Computed values

bare Si0.5Ge0.5(100), with buckled dimers (p(2×2)), surface Si atom (bonded to 3 Ge, and to O of the adsorbate; 0.6 Å below the adsorbate-free surface's top heavy atom) beside intact adsorbed CO2, coverage 0.82 per nm² / r2SCAN+rVV10 (remark: one random arrangement of the alloy) / bond length Si-Ge 2.38 Å / bond length Si-O (to the adsorbate) 1.73 Å
an N dangling bond (backed by two Si) with O in place of the N near the interface of Si3N4 on the polar faces of GaN, 2.5 Å into the amorphous Si3N4 from interface 2, the N face, (000-1), of GaN against Si3N4 / DFT-HSE06 (remark: one site in one model; this method missed its lab check) / isotropic Si-29 hyperfine coupling of the atom with the most spin (charge state -1) -972.3 MHz